Computed values

| compound | space group | case | theory | remark | result |
|---|---|---|---|---|---|
| fluorite-type cobalt disilicide | Fm-3m, No. 225 | gold dopant on a cobalt site (AuCo), site fraction 1/8 | PBEsol | - | substitution energy 1.9 eV |
| SnGe | P3m1, No. 156 | lead dopant on a tin site (PbSn), site fraction 1/18 | r²SCAN | - | lattice constant a 4.338 Å; lattice constant c 7.125 Å; mean distance from the doped site to its 4 nearest neighbours 2.719 Å; change in volume per atom 0.545 % |
| Sr2CaMgC4O12 | Pm, No. 6 | - | TPSS | doubtful: it includes the strain energy of another functional's geometry | energy of mixing from SrCaC2O6 and SrMgC2O6 in the Pmc21 structure -6.197 meV/atom |
| Nb2WVO8 | Cmm2, No. 35 | neutral oxygen-site vacancy (v_O) (site 1 of 4), 24-atom supercell | HSE06 | not the ground state | net spin moment of the cell 3.981 μB; largest spin moment on one atom 1.492 μB |
| BaHfCCl(11-20) slab | R3m, No. 160 | slab thickness = 3.6 Å | PBE | - | surface energy 0.6 J/m2 |
| La2HfZrO7 | Imma, No. 74 | - | HSE06 | - | computed band gap 5.7 eV |
| Ge3Si2C | P3m1 | neutral C vacancy, 24-atom cell | LDA | - | density of states within about 0.4 eV of the Fermi level 0.205 states/eV per atom |
| Ce2SnSiO8 | I-4m2 | neutral Cu interstitial, 36-atom cell | PBE | - | largest shift of a host atom 0.380 Å |
| Cs2MnH6 | Fm-3m, No. 225 | - | PBE | - | highest zone-centre vibration of the computed cell 1654 cm⁻¹; largest spin moment on one atom 3.525 μB; Poisson's ratio (Hill average) 0.287; longitudinal speed of sound in a polycrystal 2.566 km/s; transverse speed of sound in a polycrystal 1.402 km/s; elastic Debye temperature 168.2 K |
| TiSnS4 | - | free-standing 2D crystal | PBEsol | doubtful | work function 6.4 eV |
| Al3BN4 | - | sheet | HSEsol | - | electron affinity 2.1 eV |
| InAlN2 | Pmn21, No. 31 | - | LDA | doubtful: it includes the strain energy of another functional's geometry | formation energy -0.9 eV/atom |